HSE06 predicts that ordered Na₀.₅Li₀.₅LuN₄O₁₂ (P1) has a heat of formation of -0.93 eV atom⁻¹.

r2SCAN gives FeCo₄ (I4/m) a heat of formation of -0.08 eV atom⁻¹.

r2SCAN gives Rb2K4CdP2Te (P4/mmm) a heat of formation of -0.62 eV atom⁻¹.

r2SCAN gives ordered Sr₀.₄Ca₀.₆O (P4/nmm) a heat of formation of -3.09 eV atom⁻¹.

r2SCAN predicts that Ag₂GaBO₄ (P1̄) has a heat of formation of -1.48 eV atom⁻¹.

r2SCAN gives CsCl-type magnesium oxide a heat of formation of -2.16 eV atom⁻¹. As measured, MgO (Fm-3m) has a formation enthalpy of -601.6 kJ/mol, or -3.118 eV/atom (298 K, microcrystal).

r2SCAN gives KFeS2 (C2/c) a heat of formation of -1.04 eV atom⁻¹.

r2SCAN predicts that IrAg (R3̄m) has a heat of formation of 0.35 eV atom⁻¹.

r2SCAN+U predicts that Pt₂CrTiO₆ (Cmmm) has a heat of formation of -1.73 eV atom⁻¹.

r2SCAN gives magnesium metaborate (P4̄2m) a heat of formation of -2.52 eV atom⁻¹.

r2SCAN+rVV10 predicts that HgMoSe₂ (R3m) has a heat of formation of -0.55 eV atom⁻¹.

r2SCAN+rVV10 gives MnTi3Se6S2 (C2/m) a heat of formation of -1.17 eV atom⁻¹.

r2SCAN+rVV10 predicts that AgNiPS₄ (P1) has a heat of formation of -0.32 eV atom⁻¹.

r2SCAN predicts that ZrMoN (P4/nmm) has a heat of formation of -1.27 eV atom⁻¹.

r2SCAN gives RbTiCdAs₂ (Cccm) a heat of formation of -0.69 eV atom⁻¹.

r2SCAN+rVV10 predicts that Sn₃MoO₆ (Pc) has a heat of formation of -1.27 eV atom⁻¹.